ordered AlSb0.5As0.5 (space group P-4m2, No. 115), Te substitutional on As, atomically ordered alloy
functional: DD-RSH-CAM
remark: a further charge may be stable; this method missed its lab check
highest stable charge q: 1 e
lower end of the stable charge-state range: 0.00 e

YAG (Y3Al5O12) (space group Ia-3d), Cr on Al's site, on the 16a site with 6 O neighbours at a mean 1.92 Å
functional: HSE06
remark: a charge may not be stable; this method missed its lab check
highest stable charge q: 2 e

normal spinel Al2MgO4, Zn substitutional on Al
functional: HSE06
remark: a lower state may be missing; a further charge may be stable; not checked against measurements
highest stable charge q: 1 e
lower end of the stable charge-state range: -1 e

Si2CN4 (space group Aea2), Rh on Si's site
functional: HSE06
remark: a further charge may be stable
highest stable charge q: 1 e